Calculated properties

1. diamond cubic Si (space group Fd-3m), Zn on Si's site next to interstitial H, charge 0, spin 1/2, about C1 symmetry, nucleus: Si with 3 Si at 2.32 to 2.35 Å and 1 Zn at 2.39 Å, with the most spin: PBEsol on HSE06 geometries (remark: probably depends on the cell's size; the isotropic part lacks core polarization) ²⁹Si isotropic hyperfine coupling constant -29.5 MHz, b(²⁹Si) (A∥ = a + 2b) -14.3 MHz